Simulation summary

formula & symmetry & case & theory & volume per atom [Å3/atom] \\
\hline
intermetallic Nd$_{2}$Zn$_{3}$Tl$_{3}$ & No. 47 & biaxial ε$_{∥}$ = +1.6%, (010) plane & PET-OMat-S (machine-learned potential) & 25 \\
VTaNb2N4 & P3m1 & P3m1 order with 14% unlike pairs & r²SCAN & 10 \\
GeSn$_{2}$S$_{3}$Se$_{3}$ & No. 156 & - & rev-vdW-DF2 & 24 \\
vanadium manganese boride (VMnB$_{2}$) & No. 38 & - & GGA-PBEsol & 8 \\